Calculated properties

formula & symmetry & case & theory & result \\
\hline
magnesia & Fm-3m, no. 225 & primary Mg recoil, bonded to 6 O, 184-atom cell at 0 K, kicked along [0.39 -0.47 -1], 32° from pointing at a bonded neighbour, on a line that passes 1.1 Å from the O atom 1.8 Å ahead, one trajectory after a recoil of 61.6 eV & r²SCAN molecular dynamics & PE at 3.05 fs, referenced to the perfect lattice 3.54 eV; PE at 4.6 fs, referenced to the perfect lattice 9.15 eV; PE at 6.75 fs, referenced to the perfect lattice 15.21 eV; PE at 10.37 fs, referenced to the perfect lattice 16.29 eV; PE at 15.11 fs, referenced to the perfect lattice 32.16 eV; PE at 22.88 fs, referenced to the perfect lattice 26.56 eV \\
AlN & P63mc & recoiling N atom, wurtzite structure, bonded to 4 Al, 192-atom cell at 0 K, kicked about 3° off [0001], 69° from pointing at a bonded neighbour, on a line that passes 0.2 Å from the Al atom 3.1 Å ahead, one trajectory after a recoil of 74 eV & r²SCAN molecular dynamics & PE at 25.91 fs, referenced to the perfect lattice 44.59 eV; PE at 38.98 fs, referenced to the perfect lattice 47.09 eV; PE at 60.11 fs, referenced to the perfect lattice 53.14 eV; PE at 86.79 fs, referenced to the perfect lattice 45.86 eV; PE at 131.58 fs, referenced to the perfect lattice 41.19 eV; PE at 195.49 fs, referenced to the perfect lattice 37.24 eV \\